gas-phase dissociative electron attachment e⁻ + LuMe3 → LuMe2 + CH3⁻
functional: CCSD(T)//ωB97X-D3(BJ)
remark: not checked against measurements
thermochemical threshold energy at 0 K: 2.74 eV

electron-attachment-induced fragmentation of vapor-phase CHI3 into CI3⁻ and neutral H
functional: CCSD(T)//ωB97X-D3(BJ)
remark: not checked against measurements
thermochemical threshold energy at 0 K: 1.39 eV

gas-phase dissociative ionization e⁻ + nHexNH2 → CH3CH2CH2CH2CH2⁺ (rearranged) + CH2NH2 + 2 e⁻, parent molecule: hexylamine
functional: B2GP-PLYP-D3(BJ)//ωB97X-D3(BJ)
remark: this method's mean absolute error is over its lab check's limit
thermochemical threshold energy at 0 K: 10.26 eV

gas-phase dissociative ionization e⁻ + Ru(CO)2(CNMe) → Ru(CO)(CNMe)⁺ + CO + 2 e⁻, CNMe: methyl isocyanide
functional: CCSD(T)//ωB97X-D3(BJ)
remark: not checked against measurements
thermochemical threshold energy at 0 K: 8.37 eV